CHOH adsorbed on η2-CuAl(001) terminated by Al and Cu (axes b < c < a) was studied in rev-vdW-DF2, where its d(C_ads–Al_surf), shortest equals 2.04 Å, its d(O_ads–Al_surf), shortest equals 2.00 Å, its C–H bond length in the adsorbate equals 1.10 Å, its C–O bond length in the adsorbate equals 1.55 Å and its O–H bond length in the adsorbate equals 0.98 Å.